First-principles data

Q: What does TASK give for Au at the Cu position (Au_Cu) in MgScCu2 (#123) (on 1 of 16 sublattice sites)?
A: The DOS within ~0.4 eV of E_F is 0.447 states/eV per atom.

Task: estimate the HSE06 result for the (110) surface of Sr2P2O7 (C2/m) (11.4 Å film).
Answer: mean nearest-neighbour distance 1.693 Å, separation of the film's two opposite outermost atomic planes 9.438 Å and shortest interatomic distance 1.509 Å

Q: What does MACE-MPA-0 (machine-learned potential) give for a neutral Cu vacancy (V_Cu) (site 3 of 3) in Ti4Cu3Al (#99) (32-atom supercell, elemental reference states)?
A: The E_f is 1.03 eV.

Task: estimate the rVV10 result for MgGe2I6 (#12).
Answer: bulk modulus B_0 19 GPa